Calculated properties

Q: What does PET-MAD-S 1.6 (machine-learned potential) give for Zr<sub>2</sub>InAl [P4/mmm] ((100) biaxial strain, ε = +1%)?
A: The lowest q = 0 optical phonon frequency ν<sub>opt</sub> (minus sign if imaginary) is 95.77 cm-1.

Task: estimate the PBEsol+DMFT result for Ni2Pd7 [Fmmm].
Answer: computed energy band gap 0.00 eV

Q: What does vdW-DF3-opt2 give for Ti<sub>2</sub>ZrRh [P4/mmm]?
A: The ΔH<sub>f</sub> is -0.42 eV atom⁻¹.

Q: What does PET-OMAD-S (machine-learned potential) give for AlB<sub>2</sub>N<sub>3</sub> [P-4m2] ((001) biaxial strain, ε = +1%)?
A: The atomic volume is 7.4 Å3/atom.

Q: What does r2SCAN give for chalcopyrite CuBS<sub>2</sub> (-0.5% axial strain in the [110] direction)?
A: The elastic strain energy is 0.210 meV/atom and the uniaxial tensile stress (negative in compression) is -0.956 GPa.

Q: What does RPA@r2SCAN give for RuB [I41md]?
A: The ΔH<sub>f</sub> is -0.22 eV atom⁻¹.

Task: estimate the r2SCAN result for Zn2SnSiP4 [I-4].
Answer: ΔH<sub>f</sub> -0.33 eV atom⁻¹

Q: What does MACE-MPA-0 (machine-learned potential) give for HfNb<sub>3</sub> [Fm-3m]?
A: The ΔH<sub>f</sub> is 0.07 eV atom⁻¹.

Task: estimate the M05 result for In3Al2P4Bi [R3m].
Answer: computed energy band gap 0.92 eV

Task: estimate the PBEsol+SOC result for VTiMo<sub>2</sub>Te<sub>8</sub> [Pmm2].
Answer: net magnetic moment μ 0.05 μB/atom

Task: estimate the HSE06 result for Mg<sub>4</sub>IrPtSi<sub>2</sub> [P-6m2].
Answer: density of electronic states g(E) within roughly 0.2 eV on either side of the Fermi level 0.127 states/eV per atom

Task: estimate the PBEsol result for MgZn<sub>5</sub>O<sub>6</sub> [C222].
Answer: lowest q = 0 optical phonon frequency ν<sub>opt</sub> (minus sign if imaginary) 114.0 cm-1, mean phonon thermal conductivity κ<sub>ph</sub> at a temperature of 300 K 28.75 W/(m·K) and directionally averaged lattice thermal conductivity at 300 K without isotope scattering 30.99 W/(m·K)

Q: What does LDA give for Y4Ti4Si3Ge [I4mm] (remark: doubtful: it includes the strain energy of another functional's geometry)?
A: The ΔH<sub>f</sub> is -0.73 eV atom⁻¹.

Q: What does mBEEF give for Sr<sub>2</sub>ZrPdO<sub>6</sub> [Fm-3m]?
A: The ΔH<sub>f</sub> is -2.67 eV atom⁻¹.

Q: What does r2SCAN give for Ti<sub>6</sub>Al<sub>2</sub>P [P-62m]?
A: The atomic volume is 16.2 Å3/atom.

Q: What does PBEsol give for platinum digermanide [Fm-3m]?
A: The lowest q = 0 optical phonon frequency ν<sub>opt</sub> (minus sign if imaginary) is 164.7 cm-1.

Task: estimate the r2SCAN result for Mg2Rh4GaSi [P4/mmm].
Answer: ΔH<sub>f</sub> -0.79 eV atom⁻¹

Task: estimate the SCAN result for PbCd<sub>4</sub>TeSe<sub>4</sub> [Cm].
Answer: computed energy band gap 1.53 eV

Q: What does HSE06 give for HfVSn [I4/mmm]?
A: The computed energy band gap is 0.00 eV.

Task: estimate the optB88-vdW result for MgCu<sub>2</sub>HfTe<sub>4</sub> [I-42m] (remark: doubtful: it includes the strain energy of another functional's geometry).
Answer: ΔH<sub>f</sub> -0.43 eV atom⁻¹

Task: estimate the r2SCAN result for BeCd<sub>2</sub>S<sub>2</sub>Se [I-4m2].
Answer: computed energy band gap 1.79 eV

Q: What does DSH give for COSe [R3m] (same cell size and shape as COS)?
A: The computed lowest direct band-gap energy E<sub>dir</sub> is 7.099 eV.

Q: What does r2SCAN give for ScMnNiRh [Pmmm]?
A: The atomic volume is 14.6 Å3/atom.

Q: What does PBEsol give for tetragonal silicon(IV) sulfide?
A: The c<sub>44</sub> is 32.52 GPa, the isotropic Poisson ratio (VRH) is 0.212, the polycrystalline longitudinal elastic wave velocity v<sub>l</sub> is 4.743 km s⁻¹, the shear sound speed (polycrystalline) is 2.867 km s⁻¹ and the θ<sub>D</sub> from the mean sound velocity is 338.5 K.

Q: What does r2SCAN give for V<sub>2</sub>Ni [Fmmm] ((010) biaxial strain, ε = -1%)?
A: The atomic volume is 12.0 Å3/atom.

Task: estimate the PET-OMat-S (machine-learned potential) result for GaGeP [P3m1] (shear strain of +4.5% between the [0001] and [11-20] directions) (remark: without LO-TO splitting).
Answer: highest Γ-point phonon frequency 353 cm-1

Task: estimate the r2SCAN result for Sn<sub>7</sub>S<sub>3</sub>Se<sub>4</sub> [R3m].
Answer: computed energy band gap 0.00 eV

Q: What does PBEsol give for Fe<sub>3</sub>MoAl<sub>2</sub> [P3m1]?
A: The atomic volume is 12.5 Å3/atom.

Task: estimate the PBEsol result for Al<sub>5</sub>P<sub>2</sub>As<sub>2</sub>Bi [R3m] ((0001) biaxial strain, ε = -1%) (remark: without LO-TO splitting).
Answer: highest Γ-point phonon frequency 436 cm-1

Q: What does r2SCAN+D3(BJ)+SOC give for TaNbRu [Fmm2]?
A: The atomic volume is 16.3 Å3/atom.

Q: What does HSE06 give for Cu<sub>2</sub>InAlSe<sub>4</sub> [I-4]?
A: The ΔH<sub>f</sub> is -0.70 eV atom⁻¹.

Task: estimate the PBEsol result for MgY2Ag [P4mm].
Answer: θ<sub>D</sub> from the mean sound velocity 222.8 K